According to r²SCAN, a pair of substitutional molybdenum (replacing ruthenium) and interstitial oxygen atoms in elemental ruthenium (space group P6$_{3}$/mmc) (supercell with 96 lattice sites) (remark: not checked against measurements; only an order of magnitude, with no vibrational entropy) has a common logarithm of the equilibrium pair formation constant at 100 °C (pairs over the product of unbound solutes, each normalised per host atom, at infinite dilution) of 7.2 and a common logarithm of the equilibrium pair formation constant at 400 °C (pairs over the product of unbound solutes, each normalised per host atom, at infinite dilution) of 4.2.